Simulation summary

When ThNiPb (space group F-43m) is calculated with r²SCAN, the ρ is 11.37 g cm⁻³, the formation energy with respect to competing phases is -102 meV per atom and the cohesive energy of the solid is 5.04 eV per atom.

When SrHfS2 (space group P63/mmc) is calculated with r²SCAN, the ρ is 6.48 g cm⁻³, the formation energy with respect to competing phases is 334 meV per atom, the cohesive energy of the solid is 5.26 eV per atom and the DOS at E_F is 0.38 per eV per atom.

When Rh2Ir (space group Immm) is calculated with r²SCAN, the ρ is 15.89 g cm⁻³, the formation energy with respect to competing phases is -2 meV per atom, the cohesive energy of the solid is 6.00 eV per atom and the DOS at E_F is 1.04 per eV per atom.

We ran r2SCAN+rVV10 on Sc3Se2S2 (space group C2/m) and found that its ρ is 3.95 g cm⁻³, its formation energy with respect to competing phases is 16 meV per atom, its cohesive energy of the solid is 5.54 eV per atom and its DOS at E_F is 0.34 per eV per atom.

When MoAs2Te2 (space group P3m1) is calculated with r2SCAN+rVV10, the ρ is 6.43 g cm⁻³, the formation energy with respect to competing phases is 13 meV per atom and the cohesive energy of the solid is 3.58 eV per atom.

When In4As2Se9 (space group P31m) is calculated with r2SCAN+rVV10, the ρ is 5.89 g cm⁻³, the formation energy with respect to competing phases is 10 meV per atom and the cohesive energy of the solid is 3.22 eV per atom.

We ran r2SCAN+rVV10 on HfAs2S2 (space group R-3m) and found that its ρ is 5.59 g cm⁻³, its formation energy with respect to competing phases is 3 meV per atom and its cohesive energy of the solid is 4.87 eV per atom.

We ran r²SCAN on zinc-blende InSb (space group F-43m) and found that its ρ is 5.58 g cm⁻³, its formation energy with respect to competing phases is -233 meV per atom, its cohesive energy of the solid is 2.72 eV per atom and its DOS at E_F is 0.00 per eV per atom. Experimentally, it has a density of 5.789 g/cm³ (cubic, single crystal, 298 K) and a cohesive energy of 538 kJ/mol (zincblende, 298 K, atomization enthalpy from thermochemical data).

We ran r2SCAN+rVV10 on TiSeS (space group F-43m) and found that its ρ is 4.24 g cm⁻³, its formation energy with respect to competing phases is 25 meV per atom, its cohesive energy of the solid is 4.95 eV per atom and its DOS at E_F is 0.04 per eV per atom.

We ran r²SCAN on MgZn2O3 (space group Immm) and found that its ρ is 5.87 g cm⁻³, its formation energy with respect to competing phases is 65 meV per atom and its cohesive energy of the solid is 4.21 eV per atom.

When Pd4CuH2 (space group I4/m) is calculated with r²SCAN, the ρ is 10.31 g cm⁻³, the formation energy with respect to competing phases is 39 meV per atom, the cohesive energy of the solid is 3.63 eV per atom and the DOS at E_F is 0.21 per eV per atom.

We ran r2SCAN+rVV10 on Li2CdSnS4 (space group Pmn21) (spin-paired calculation) and found that its ρ is 3.45 g cm⁻³ and its cohesive energy of the solid is 3.55 eV per atom.

We ran r²SCAN on Pd2PtCdIn2 (space group Pmc21) and found that its ρ is 11.95 g cm⁻³, its formation energy with respect to competing phases is 42 meV per atom, its cohesive energy of the solid is 3.82 eV per atom and its DOS at E_F is 0.34 per eV per atom.

When Mo2Si2O7 (space group C2/m) is calculated with r2SCAN+U, the ρ is 4.61 g cm⁻³ and the formation energy with respect to competing phases is 24 meV per atom.

When gallium orthovanadate (space group Pmn21) is calculated with r2SCAN+U, the ρ is 5.06 g cm⁻³.

When Cu2HgSnSe4 (space group P-42m) is calculated with r2SCAN+rVV10, the ρ is 6.50 g cm⁻³, the formation energy with respect to competing phases is 17 meV per atom, the cohesive energy of the solid is 3.20 eV per atom and the DOS at E_F is 0.07 per eV per atom. Experiment gives Cu2HgSnSe4 (tetragonal, I-42m) a density of 6.47 g/cm³.

We ran r²SCAN on DyNiSn (space group Pnma) and found that its ρ is 9.38 g cm⁻³, its formation energy with respect to competing phases is -43 meV per atom and its DOS at E_F is 0.53 per eV per atom.

We ran r²SCAN on Al2Ti2SnGeSiO13 (space group P3) and found that its ρ is 4.19 g cm⁻³ and its cohesive energy of the solid is 6.05 eV per atom.

We ran GGA-PBEsol on Sc2Mg14N3 (space group P-3m1) and found that its ρ is 2.18 g cm⁻³, its formation energy with respect to competing phases is 22 meV per atom and its DOS at E_F is 0.29 per eV per atom.

We ran r²SCAN on TiRuAl2Si2 (space group F222) and found that its ρ is 5.13 g cm⁻³, its formation energy with respect to competing phases is 195 meV per atom, its cohesive energy of the solid is 5.05 eV per atom and its DOS at E_F is 0.56 per eV per atom.

We ran r²SCAN on Ta3BC2 (space group Cmcm) and found that its ρ is 14.25 g cm⁻³, its formation energy with respect to competing phases is 2 meV per atom, its cohesive energy of the solid is 8.30 eV per atom and its DOS at E_F is 0.21 per eV per atom.

We ran r²SCAN on Er7In9O24 (space group R-3) and found that its ρ is 7.87 g cm⁻³ and its formation energy with respect to competing phases is 29 meV per atom.

We ran r²SCAN on MnFeNi6 (space group P4/mmm) and found that its ρ is 8.73 g cm⁻³, its formation energy with respect to competing phases is -2 meV per atom, its cohesive energy of the solid is 4.65 eV per atom and its DOS at E_F is 0.43 per eV per atom.

When Pt3Ge2Sb (space group P21) is calculated with r²SCAN, the ρ is 12.83 g cm⁻³, the formation energy with respect to competing phases is 51 meV per atom, the cohesive energy of the solid is 4.97 eV per atom and the DOS at E_F is 0.29 per eV per atom.

We ran vdW-DF-cx on LuSe2 (space group P21/c) and found that its ρ is 8.56 g cm⁻³, its formation energy with respect to competing phases is 15 meV per atom and its DOS at E_F is 0.07 per eV per atom.

When ordered Hf0.5Ti0.5Pt2Zn (space group P4/mmm) is calculated with GGA-PBEsol, the ρ is 15.72 g cm⁻³, the formation energy with respect to competing phases is 11 meV per atom and the DOS at E_F is 0.19 per eV per atom.

When AgInSnSe4 (space group I-4) is calculated with r2SCAN+rVV10, the ρ is 5.63 g cm⁻³, the formation energy with respect to competing phases is 18 meV per atom and the cohesive energy of the solid is 3.33 eV per atom.

We ran r2SCAN+U+rVV10 on Cu2TiO3 (space group Pmmn) and found that its ρ is 5.96 g cm⁻³ and its formation energy with respect to competing phases is 157 meV per atom.

We ran r²SCAN on BaRu2Sb2 (space group I4/mmm) and found that its ρ is 7.86 g cm⁻³, its formation energy with respect to competing phases is 50 meV per atom, its cohesive energy of the solid is 4.47 eV per atom and its DOS at E_F is 0.32 per eV per atom.

We ran r2SCAN+U on W5SbO18(NO2) (space group Cm) and found that its ρ is 6.37 g cm⁻³.

We ran r2SCAN+U on ZrWO5 (space group Pmmn) and found that its ρ is 6.23 g cm⁻³.

We ran r²SCAN on Sr2NiH6 (space group Cmce) and found that its ρ is 3.95 g cm⁻³, its formation energy with respect to competing phases is -27 meV per atom and its cohesive energy of the solid is 3.01 eV per atom.